compound, symmetry, system, method, remark, result
GaP, F-43m, "slip by 1/2[1-10] on (111), in the shuffle set, with 2×10²⁰ free electrons per cm³", HSE06 on r2SCAN geometries, not checked against measurements, unstable stacking fault energy γ_usf with relaxation only normal to the slip plane 1503 mJ/m²
magnesium-doped tetragonal HfO2 (space group P42/nmc) with Mg on 3.12% of its cation sites and compensating vacancies on 1.56% of its O sites, -, "in-plane cell vectors of the polar phase's (001) plane scaled by -1% biaxial strain, own orientation of lowest energy, one special quasi-random Hf31MgO63 cell", r2SCAN, "not checked against measurements; the tetragonal cell is distorted, and is tetragonal only on average", pseudocubic short-axis length 4.977 angstrom; intermediate pseudo-cubic cell parameter 5.125 angstrom; longest pseudocubic lattice parameter 5.187 angstrom
"freestanding (010)-oriented ZrO2 thin film 6 cation layers thick, cut from the ferroelectric orthorhombic Pca2_1 phase", -, "polar axis: c, biaxial strain: +3%, adsorbates: none", r2SCAN+rVV10, not checked against measurements; it may have no barrier to the lower form; only metastable, "layer-resolved ECoN averaged over both slab faces, cation layer 1 from the surface 5.1; layer-resolved ECoN averaged over both slab faces, cation layer 2 from the surface 6.7; layer-resolved ECoN averaged over both slab faces, cation layer 3 from the surface 6.7"
wurtzite AlN with In on 4.17% of the cation sites and Gd on 4.17% of the cation sites, -, "stress-free, one quasi-random Al44In2Gd2N48 cell", r2SCAN+rVV10, -, √(C33^D/ρ) 9.95 km s⁻¹
the gas-phase protolysis SiCl(CH3)3 + HCOOH → Si(CH3)3(OCHO) + HCl, -, -, transition-state theory with Eckart tunneling on ωB97M-V//ωB97X-D3(BJ), this method missed its lab check on rates, "log10 P_rxn (per collision, T = 100 °C, high-pressure limit) -19.3; log10 P_rxn (per collision, T = 200 °C, high-pressure limit) -16.4; log10 P_rxn (per collision, T = 300 °C, high-pressure limit) -14.6; log10 P_rxn (per collision, T = 400 °C, high-pressure limit) -13.3"
amorphous InGaZnO4 of low density (5.53 g/cm³), -, "Ga atom (bonded to 4 O; 2.61 Å from the defect) at an O vacancy (charge +2; the missing O was bonded to 1 In, 1 Ga and 1 Zn; nearest metals Ga at 2.0 Å, Zn at 2.1 Å, In at 2.3 Å, Ga at 2.6 Å and Ga at 3.3 Å)", LAK on r2SCAN geometries, such values missed their lab check; a learned potential made the glass; includes a lasting rearrangement of the glass, ⁷¹Ga C_Q 15.5 MHz
Cu, Fm-3m, "F-H pair (F on Cu's site and interstitial H), 108-site supercell, 2.40 Å apart, sharing no host neighbours, H beside 5 Cu", r2SCAN, -, relaxation volume change ΔV_rel on pairing 0.4 Å³; max. displacement of a matrix atom 0.07 angstrom; QTAIM atomic charge q(F) -0.76 e; shortest F-Cu interatomic distance 2.22 angstrom; off-centre shift of fluorine relative to its lattice site 0.59 angstrom; QTAIM atomic charge q(H) -0.27 e
clean (101) surface of anatase TiO2 with 0.9 O nm⁻² exchanged for Cl at a ratio of 2 Cl per O, -, 1.16 nm² slab cell, RPBE//r2SCAN+rVV10, -, "vacuum-level shift ΔE_vac from the unmodified surface, with the slab-interior potential as reference 0.46 eV"
gaseous diethylselenium (SeEt2), -, "C atom (bonded to 3 H and C; one of 2 alike), isolated molecule", PBEsol ΔSCF on r2SCAN+rVV10 geometries, "its lab check passed, but lacked some of these elements", "C 1s core ionization energy (vacuum-level reference, calibrated using one measured peak) 290.68 eV; ΔEB(C 1s) relative to C bound to 4 H in CH4(g) -0.16 eV"
gas-phase dissociative electron attachment e⁻ + Ge(tBu)Cl3 → GeCl3⁻ + tBu, -, -, B2GP-PLYP-D3(BJ)//ωB97X-D3(BJ), not checked against measurements, thermochemical onset at 0 K -0.61 eV
gaseous Cu(nacnac)(NH3), -, "name: ammine(N,N'-dimethyl-2,4-pentanediiminato)copper", binary-encounter-Bethe (BEB) theory on Hartree-Fock orbitals with an ωB97M-V threshold, not checked against measurements; Hartree-Fock's electronic state may differ from DFT's, "k_ion (Maxwellian electrons, kBT = 2 eV) 1.9e-15 m³/s; k_ion (Maxwellian electrons, kBT = 3 eV) 9e-15 m³/s; k_ion (Maxwellian electrons, kBT = 5 eV) 4.2e-14 m³/s; k_ion (Maxwellian electrons, kBT = 10 eV) 1.9e-13 m³/s"
HNMe2 adsorbed on amorphous SiO2 with 4.1 OH per nm², -, "coverage 0.69 × 10¹⁴ cm⁻², molecular state", RPBE-D3//r2SCAN+rVV10, "the same calculation in r2SCAN+rVV10 missed its lab check; one small patch, and a learned potential made the glass; the surface is metastable, as it has a lower form; at best metastable, as a reacted form is lower in r2SCAN+rVV10", "adsorption energy, defined as E(adsorbate/surface) − E(surface) − E(free adsorbate) -0.97 eV"
clean TiN(100), -, "reaction [C4H10O3P]* + Mo(cht)(CO)3 → [C4H10O3P]Mo(cht)(CO)2* + CO (Mo(cht)(CO)3 = tricarbonyl(cycloheptatriene)molybdenum) at a full inhibitor layer of butylphosphonic acid (bound by BuPO3H2 → PC4H10O3* + ½ H2; 5.6 per nm²), less one molecule per cell,, in-plane cell area 1.78 nm²", r2SCAN+rVV10, not checked against measurements; a higher saddle may lie on the way; a spectator ligand has slipped on or left its metal; its electronic state is in doubt, activation barrier from the adsorbed state 3.40 eV
one Sn atom on free-standing monolayer h-BN with a four-atom hole (one N and its three neighbours), -, -, HSE06+rVV10 on r2SCAN+rVV10 geometries, the same calculation in r2SCAN+rVV10 missed its lab check, "−ΔE_ads at the most stable site, relative to the free atom 7.25 eV; energy at the most stable site relative to an adatom on the pristine sheet -6.72 eV"
single-layer PtSe2 stacked on polar single-layer CuInP2Se6, -, "√3×√3/1×1 supercell, twist angle 30°, polar layer strained to match, its polarization pointing toward PtSe2, which is on its Cu side", r2SCAN+rVV10, not checked against measurements, interlayer cohesive energy 18.54 meV Å⁻²; vertical distance between the nearest atomic planes of adjacent layers 3.160 angstrom; ΔV (vacuum above minus vacuum below) 0.127 V; areal density of electrons transferred from the polar layer to PtSe2 7.21 ×10¹² cm⁻²
sinoite (disilicon dinitride oxide), -, "oxygen vacancy defect (Vac_O), charge -1, spin 1/2, about C1 symmetry, nucleus: Si with 1 O at 1.64 Å and 3 N at 1.72 to 1.74 Å, 3.18 Å from the atom with the most spin", HSE06, -, net unpaired spin inside the atomic Voronoi polyhedron 0.013 electrons; PAW-sphere s spin population of the atom 0.006 electrons; p-projected spin magnetization within the atom's PAW sphere 0.006 electrons
reaction SiH4* + Cl* → SiH3* + HCl* on the W(110) surface, -, -, harmonic transition-state theory on rev-vdW-DF2, "this method missed its lab check on barriers; only an estimate, as no saddle converged", "log10 of the forward reaction rate per site in s⁻¹ at unit coverages and 200 °C -8.4; log10 of the forward reaction rate per site in s⁻¹ at unit coverages and 300 °C -4.4; log10 of the forward reaction rate per site in s⁻¹ at unit coverages and 400 °C -1.6; log10(k_rev/s⁻¹) at 300 °C, per site at unit coverages 11.7"
"unsupported orthorhombic SnO2(001) film (α-PbO2 type, Pbcn, 4 cation layers)", -, "indices based on a 4.7 × 5.7 × 5.2 Å unit cell, bare surfaces", one-shot HSE06 on r2SCAN+rVV10 orbitals and geometries, not checked against measurements; it may have no barrier to the lower form; a one-shot gap may be too wide; only metastable; the k-mesh can miss a band edge, "electron affinity (E_vac − EC), higher-E_vac face 6.30 eV; electron affinity χ at the face with the lower vacuum level 6.11 eV; calculated band gap Eg (counting any surface states) 2.14 eV"
anatase polymorph of TiO2, -, "coherent (001) epilayer on SrVO3 substrate, SG I41/amd", LDA, not checked against measurements, strain energy relative to the unstrained cell 5.2 meV per formula unit; mean in-plane stress (positive for tension) 2.8 GPa; applied biaxial strain (positive for tension) 0.91 %
amorphous In-Ga-Zn oxide (In:Ga:Zn = 1:4:1), -, "O atom (bonded to 1 In and 2 Ga; 3.86 Å from the defect) at interstitial H (charge -1; as H on metal; nearest metals Ga at 1.6 Å, Ga at 2.5 Å, In at 2.7 Å, Ga at 2.9 Å and Ga at 3.4 Å)", LAK on r2SCAN geometries, such values missed their lab check; a learned potential made the glass; usually not the lowest form at this charge, ¹⁷O quadrupolar coupling constant C_Q 6.04 MHz
gaseous Si(iBu)Cl3⁻, -, "doublet, anion of: trichloro(isobutyl)silane", ωB97X-D3(BJ), -, largest Cl–Si–Cl bond angle 158 degrees
gas-phase dissociative ionization e⁻ + AlCpMe2 → AlMe2⁺ + Cp + 2 e⁻, -, -, r2SCAN-D4//ωB97X-D3(BJ), not checked against measurements, thermochemical onset at 0 K 9.49 eV
a free-standing (100) film of 6 cation layers cut from monoclinic (P21/c) Hf0.5Zr0.5O2, -, "Hf and Zr in alternate planes, 2×1 cell, bare", r2SCAN+rVV10, not checked against measurements, "layer-averaged bond length for cation layer 1 (layer 1 outermost, both faces averaged) 2.078 angstrom; layer-averaged bond length for cation layer 2 (layer 1 outermost, both faces averaged) 2.130 angstrom; layer-averaged bond length for cation layer 3 (layer 1 outermost, both faces averaged) 2.135 angstrom"
In2O3 in the amorphous state, -, "O atom (bonded to 4 In; 3.06 Å from the defect) (the lower in coupling of 2 such) at an O vacancy holding two H (charge 0; as two H on metals; the missing O was bonded to 4 In; nearest metals In at 2.1 Å, In at 2.4 Å, In at 2.7 Å, In at 2.8 Å and In at 3.5 Å)", LAK on r2SCAN geometries, "such values missed their lab check; a learned potential made the glass; includes a lasting rearrangement of the glass; the sign means little, as η is near 1", ¹⁷O quadrupolar coupling constant C_Q 1.39 MHz
amorphous oxide of In and Ga in the atomic ratio 3:1, -, "In atom (bonded to 6 O at 2.09 to 2.30 Å), pristine structure from quench run 2", r2SCAN, "such values missed their lab check, which had only other elements; a learned potential made the glass", ¹¹⁵In C_Q 245 MHz; quadrupole asymmetry parameter η 0.15
β-trisilicon tetranitride, -, "iridium incorporated on the silicon sublattice (Ir_Si), total magnetization (μB): 1 for q = 0, 2 for q = -1", DD-r2SCAN, the spin is unsure, offset ΔQ of the potential energy curve minima for charge states 0 and -1 1.63 amu^½ Å; largest shift in atomic position between the relaxed 0 and -1 charge states 0.14 angstrom
ZB indium monophosphide, -, "antimony incorporated on the indium sublattice (Sb_In), q = +1, spin S = 1/2", PBEsol, "from a small supercell, whose images affect the defect strongly", Sb self-force constant along the softest principal axis 8.9 eV/Å²; Sb self-force constant in the principal direction of intermediate stiffness 9.0 eV/Å²; on-site force constant of Sb along the stiffest direction 9.0 eV/Å²
chlorine-covered silicon (001) 2×1 surface, -, "reaction H2(g) + Cl* → H* + HCl(g) (exchange with a surface group; the two bonds swap partners) at a surface Ge atom next to Ge, in-plane supercell area 2.36 nm²", r2SCAN+rVV10, -, "ZPE correction to the activation barrier, relative to the adsorbed state 0.05 eV; ZPE correction to the transition state energy, referenced to the separated reactants 0.08 eV; ΔZPE_ads before reaction 0.03 eV; ZPE(separated products) − ZPE(separated reactants) 0.08 eV"
La on Mo's site in a stack of amorphous Al2O3 between Mo(110) electrodes, -, "interface #1, 0.8 Å from the electrode's outermost atomic layer, first shell of 3 Al and 10 Mo, 8.9×10¹³/cm²", HSE06, one site in one model, charge state of the La atom by Bader charge partitioning 0.93 e
aqueous species Ca(C5H7O2)(H2O)5⁺, -, "pentagonal bipyramidal, singlet, ligand bound by 2 carbonyl O; ligand, in any protonation state: acetylacetonate", ωB97M-V/SMD//B3LYP-D4 with no outer waters, -, Wiberg bond order from Ca to the ligand's carbonyl O 0.07; minimum Ca–water Wiberg bond order 0.05; highest WBI among the Ca–H2O bonds 0.06
Ir, Fm-3m, "Mn on Ir's site at the 1/2⟨110⟩ 60° dislocation, Burgers vector 1/2⟨110⟩, line along ⟨110⟩, glide plane (111), one defect per 8.1 Å of line", RPBE on PBEsol geometries, the same calculation in r2SCAN missed its lab check in other metals, "defect–dislocation binding energy, positive for attraction 0.29 eV"
SiO2 on Si0.75Ge0.25(001) pseudomorphic to Si, -, Si atom (bonded to 3 O at 1.63 to 1.65 Å and 1 Si at 2.41 Å; 1.5 Å from the defect's centre; 1.3 Å into the amorphous SiO2 from the interface) at an O vacancy (charge 0; 2.7 Å into the amorphous SiO2 from the interface) in a stack, r2SCAN ΔSCF on HSE06 geometries, atoms' shifts narrowly missed their lab check; one small model of the interface; the alloy is an ordered stand-in; the frozen core made Si's shifts 12% too large in test molecules; includes this model's interface dipole, Si 2p CLS vs. the mean BE in the defect-free Si0.75Ge0.25 interior 3.18 eV